| crystal | case | functional | remark | log10 of the reaction probability per collision from the gas (300 °C, if the layer doesn't block it) |
|---|---|---|---|---|
| splitting of chemisorbed HCl into chlorine and hydrogen adatoms on Ru(0001) pre-covered by chlorine at 6.9 atoms/nm² | slab cell with a surface area of 1.02 nm² | harmonic transition-state theory on rev-vdW-DF2 | this method missed its lab check on clean surfaces' barriers; any barrier to entering the layer is left out; the saddle is mainly another motion than the bond's breaking | -2.2 |
| (CH3)2NNH2* → N(CH3)2* + NH2* on CH2CHCH2-precovered Rh(111) (3.0 CH2CHCH2/nm²) | slab cell with a surface area of 1.01 nm² | harmonic transition-state theory on RPBE//rev-vdW-DF2 | any barrier to entering the layer is left out; may be too fast, as any rise to the separated fragments isn't counted | -16.9 |